formula	space group	system	method	remark	result	measured
Nb₅Te	C2/m	selenium replacing tellurium, 1 in 4	HSE06 hybrid DFT	-	substitution energy -0.06 eV	-
SiC	Amm2	(010) surface, 6.3 Å film	HISS	doubtful: it includes the strain energy of another functional's geometry	surface energy 3.05 J/m²	SiC (hexagonal, P63mc): mean surface energy = 3 J/m²
BeHgZnTe3	Imm2	-	HSE06 hybrid DFT	-	a 4.282 Å; b-axis lattice constant 4.290 Å; c-axis length 18.67 Å; theoretical density 6.369 g/cm3; mean nearest-neighbour distance 2.600 Å; shortest interatomic distance d_min 2.500 Å	-
SrLaCu2As2	P-3m1	neutral Sr-on-La antisite, 24-atom cell, from the pure elements	HSE06 hybrid DFT	doubtful: it includes the strain energy of another functional's geometry	E_f 0.76 eV	-